First-principles data

Calculations on Cu(111) on HfO2(001) (tetragonal zirconia structure) with r²SCAN+rVV10 yield an interfacial spacing d of 2.06 Å.
Calculations on the interface between Rh(001) and SrO-terminated cubic perovskite-type SrTiO₃(001) with r²SCAN+rVV10 yield an interfacial spacing d of 2.34 Å.
Calculations on the interface between Pd(001) and spinel-type ZnGa₂O₄(001) with r²SCAN+rVV10 yield an interfacial spacing d of 1.54 Å.
With r²SCAN+rVV10, we obtain for the interface between Rh(001) and ilmenite-type MgTiO₃(0001) an interfacial spacing d of 1.84 Å.